Within MACE-MPA-0 (machine-learned potential), Hf2VPd2 in I4/mmm, tetragonal (remark: doubtful: the cell and its end members may not have kept one structure) is found to have a ΔH_mix relative to V3Pd2 (I4/mmm) and Hf3Pd2 (I4/mmm) of -49.19 meV per atom.